Calculated properties

compound & space group & functional & spin moment of Mn [μB] & experimental value \\
\hline
lutetium manganite (LuMnO$_{3}$) & P6$_{3}$cm & revPBE+D3 & 3.06 & ordered moment 3.7 μB (hexagonal YMnO3 type, for Mn, neutron diffraction) \\